| Compound | System | Method | Remark | ε_vert(0→-1) − E_VBM(Si0.5Ge0.5) [eV] | Relaxation energy after the vertical transition from charge 0 to -1 [eV] | Configuration coordinate displacement ΔQ for the 0/-1 transition [amu^½ Å] |
|---|---|---|---|---|---|---|
| H_i near the SiO2/Si0.5Ge0.5(001) interface, Si0.5Ge0.5 coherently strained to Si | on the a-SiO2 side, 0.9 Å from interface 2, bonds: 1 O at charge +1, 1 Si at charge -1 | HSE06 | one site in one model; its rebonding leaves an atom further out short of a bond; this method missed its lab check; includes rebonding | 0.72 | 0.33 | 3.7 |